DFT results

crystal & symmetry & system & method & remark & result \\
\hline
Si dangling bond bonded to three C atoms near the interface between nitrided SiO$_2$ and the polar faces of 4H-SiC & - & 0.7 Å into the 4H-SiC from interface 1, the Si face, (0001), of 4H-SiC against nitrided SiO2, total charge -1, reaction: Si-H → bare Si + H in a nearby bond & DFT (r2SCAN) & one path at one site in one model; the same calculation in HSE06 missed its lab check & energy of the final state relative to the neutral passivated site alone and an electron at the conduction edge of 4H-SiC 4.34 eV \\
hydroxylated m-HfO$_2$(-111) with 2.3 terminal and 2.3 bridging OH groups per nm² & - & band of the C-C stretch of CH bonded to two C and Ru (mixed with the bend of CH bonded to two C and Ru; the higher in wavenumber of 2 such; 2 modes per cell) at the reacting site after the step O-H* + RuCp2 → O-Ru(C5H5)* + CpH, computational cell 1.3 nm² in area & r2SCAN+rVV10 & not checked against measurements; the product may have lower forms & infrared intensity (per cell, field normal to the surface) 0.3 km/mol \\
the reaction AlI3* → AlI2* + I* on Al/Co-terminated CoAl(110) precovered with 6.6 Cl per nm² & - & 0.91 nm² cell & harmonic transition-state theory on r2SCAN+rVV10//rev-vdW-DF2 & the same calculation in rev-vdW-DF2 missed its lab check on clean surfaces' barriers; the energy of spin polarization is rev-vdW-DF2's; the layer rearranges into a higher form than its reference, and a lower one may exist; the saddle has no imaginary mode on a rigid slab; the slab's lower magnetic state isn't used; may be too fast, as any rise to the separated fragments isn't counted & log10 of the forward rate constant in s⁻¹ (200 °C) 2.7; log10 of the forward rate constant in s⁻¹ (300 °C) 4.4; log10 of the forward rate constant in s⁻¹ (400 °C) 5.6 \\
Ni2Si & Pnma & Co on Ni's site, the lowest of the inequivalent sites & PBEsol on r2SCAN geometries & not checked against measurements & solution energy (against bulk Co and bulk Ni) 0.02 eV \\
oxidative attack of HO$_2$⁻ on the Si–Si bond of the Si(SiH$_3$)F$_2$–SiH$_3$ cluster model of Si in water & - & microsolvated by 4 additional H2O, c(etchant) = 1 mol/L, oxidation in multiple steps & ωB97M-V/SMD//B3LYP-D4 & this method missed its lab check; no saddle was found, so a constrained structure stands in for it; in ωB97M-V/SMD it lies below a neighboring minimum, so is no barrier from that side & Gibbs energy of the first transition state relative to the separated reactants (Si-O forms, 25 °C) 16.5 kJ/mol \\
ordered Ga$_{0.125}$Al$_{0.875}$N & Cm & Bi substituting for Al, chemically ordered alloy, 4b site, 4 N neighbors, mean bond length 1.89 Å & hybrid DFT (HSE06) & - & zero phonon line (electron capture at charge +1) 2.66 eV; relaxation energy (electron capture at charge +1) 0.68 eV; mean phonon energy (electron capture at charge +1) 82 meV; lower bound on the Huang Rhys factor (electron capture at charge +1) 8.3; classical barrier to nonradiative capture (electron capture at charge +1) 1.43 eV; emission peak if radiative (electron capture at charge +1) 1.97 eV \\
α-cristobalite SiO$_2$(101) surface with 2.4 OSi(CH3)3 and 2.4 OH groups per nm² & - & C atom (in a molecule with no bond to the surface; bonded to 2 C; one of 2 alike) of intact adsorbed 3-hexyne, θ = 0.61 nm⁻² & r2SCAN+rVV10 & one of several forms of this termination; at best metastable, as a reacted form is lower & shortest bond length C-C 1.21 Å; longest bond length C-C 1.46 Å; height above the adsorbate-free surface's top heavy atom -0.6 Å \\
α-Al$_2$O$_3$ & R-3c & Hg substituting for Al, charge +2, spin 1/2, about C1 symmetry, nucleus: O with 3 Al at 1.84 to 1.96 Å and 1 Hg at 2.10 Å, 4.22 Å from the atom with the most spin & r2SCAN on HSE06 geometries & in a test radical the isotropic part was over 25% off the all-electron value & isotropic ¹⁷O hyperfine coupling a -51.1 MHz; axial ¹⁷O hyperfine coupling b (A∥ = a + 2b) -42.1 MHz \\
IrO$_2$ & P4$_2$/mnm & Sb dissolved, element-rich limits at μ$_i$ = μ$_i$(pure element) or where a vacancy formation energy reaches zero, other compounds neglected & optB86b-vdW on r2SCAN geometries & the same calculation in r2SCAN missed its lab check; this route is in doubt & equilibrium activation energy of diffusion by Ir vacancies, from its most stable site (Ir-rich) 7.47 eV; equilibrium activation energy of diffusion by Ir vacancies, from its most stable site (O-rich) 4.64 eV \\
decomposition of adsorbed BH$_2$N(C(CH$_3$)(NCH$_3$))(CH$_3$) to adsorbed BHN(C(CH$_3$)(NCH$_3$))(CH$_3$) and adsorbed H over Ni(111) & - & - & harmonic transition-state theory on optB88-vdW//rev-vdW-DF2 & the same calculation in rev-vdW-DF2 missed its lab check on barriers; a lower, chelated state may have been missed & log10 of the forward rate constant in s⁻¹ (200 °C) 11.9; log10 of the forward rate constant in s⁻¹ (300 °C) 12.2; log10 of the forward rate constant in s⁻¹ (400 °C) 12.5 \\
a-GaZnO (Ga:Zn = 2:1) & - & O atom (bonded to 2 Ga and 1 Zn; 2.65 Å from the defect) at interstitial H (charge +1; as a hydroxyl; nearest metals Ga at 2.4 Å, Zn at 2.5 Å, Ga at 2.6 Å, Ga at 3.0 Å and Ga at 3.1 Å) & DFT (r2SCAN) & not checked against measurements; a learned potential made the glass; without the cell's charged background, about 0.2 eV higher per unit of positive charge; with the core hole its sign may differ & initial-state O 1s binding-energy shift (relative to its element's mean in the defect-free film) 0.22 eV; initial-state O 1s binding-energy shift (relative to the same atom without the defect) 0.20 eV \\
the reaction 5 MoH2Cp2(g) + 3 SiHCl3(g) + 3 H2(g) → Mo5Si3(s) + 10 CpH(g) + 9 HCl(g) & - & - & rev-vdW-DF2 & this method missed its lab check, putting depositions too far uphill & electronic reaction energy 4.65 eV; reaction free energy with each gas at 1 bar (200 °C) -1.32 eV; reaction free energy with each gas at 1 bar (300 °C) -2.63 eV; reaction free energy with each gas at 1 bar (400 °C) -3.90 eV \\
decomposition of adsorbed SiH$_3$CH$_3$ to adsorbed SiH$_2$CH$_3$ and adsorbed H on silicon-terminated tetragonal WSi$_2$(112) with 14.5 extra silicon atoms preadsorbed per square nanometer & - & slab area 1.24 × 10⁻¹⁴ cm² per cell & harmonic transition-state theory on RPBE//rev-vdW-DF2 & the surface itself rearranges; the layer rearranges into a lower form than its reference; the search may have missed a lower arrangement of the layer & log10 of the reaction probability per collision from the gas (300 °C) -7.5 \\
amorphous In-Ga-Zn oxide (In:Ga:Zn = 1:1:4) & - & In atom (with a share of the trapped electrons; neighbours O at 2.10, 2.17, 2.25 and 2.38 Å; nearest metal In at 2.81 Å; 2.42 Å from the defect) at an O vacancy holding one H (charge -1; as H on metal; the missing O was bonded to 1 In, 1 Ga and 2 Zn; nearest metals Ga at 1.9 Å, Zn at 2.1 Å, In at 2.4 Å, Zn at 2.6 Å and In at 3.3 Å) & HSE06 ΔSCF on r2SCAN geometries & not checked against measurements; a learned potential made the glass; it may ionize in a larger cell; metals trap two of the electrons, and in HSE06 such forms are almost never as stable as charge +1; without the cell's charged background, about 0.2 eV higher per unit of positive charge & core-level In 3d binding-energy shift (relative to its element's mean in the defect-free film) -0.94 eV \\
antimonselite (Sb$_2$Se$_3$) & - & P substituting for Se, at the 4c position, 3 × Sb at ⟨d⟩ = 2.87 Å & r2SCAN+rVV10 & - & Bader charge of the P atom (defect charge +1) -0.32 e; Bader charge of the P atom (defect charge -1) -0.75 e \\
short-circuited WN/wz-ZnO/WN heterostructure (N-terminated electrodes, all layers (0001)-oriented) & - & monodomain ferroelectric 8 cation layers thick, NiAs-type WN constrained to its in-plane lattice, abrupt interfaces & LDA on r2SCAN+rVV10 geometries & not checked against measurements; an electrode reconstructed; a band edge is near the Fermi level in r2SCAN+rVV10, so carriers may spill into the film & out-of-plane electric field in the film (negative if it opposes the polarization) 1.4 MV/cm \\